Simulation summary

BLYP+D3(BJ) run on Na2CsNbO4 (I-42m), -1% biaxial strain in the (001) plane finished: V/N = 17 Å3/atom
MACE-MPA-0 (machine-learned potential) run on ZrTiHfN3 (Imm2) finished: lowest ω_opt(Γ) (< 0 if imaginary) = 110.6 cm-1
HSE06 run on InAlPSb (P2221) finished: calculated band gap = 0.9 eV
revTPSS run on SrCaTe2 (R-3m) finished: calculated direct band gap = 2.617 eV
SevenNet-0 (machine-learned potential) run on As3BN4 (P-43m) finished: formation enthalpy = 0.4 eV per atom
PBEsol run on MnIr2 (Cmmm), +3.6% uniaxial deformation along [010] finished: density of states within about 0.2 eV of the Fermi energy = 0.953 states/eV per atom, near-E_F spin polarization = 34.68 %, maximum local spin moment = 2.569 μ_B
r2SCAN run on LiZn2ScSe4 (I-42m), 1 GPa finished: static dielectric constant κ = 9
r2SCAN run on NiPtCuAl (Pmmm) finished: density of states within about 0.2 eV of the Fermi energy = 0.271 states/eV per atom
r2SCAN+D3(BJ) run on BaPtCd3 (I4mm) finished: density of states within about 0.2 eV of the Fermi energy = 0.463 states/eV per atom
r2SCAN run on WNb (R3) finished: V/N = 17 Å3/atom
LDA run on Cs4ZnAsP (R3m) finished: V/N = 40 Å3/atom
HSE06 run on cristobalite-type AlPO4 (I-4), (001) biaxial strain, ε = -3% finished: out-of-plane strain ε_⊥ for the (001) orientation = 1.328 %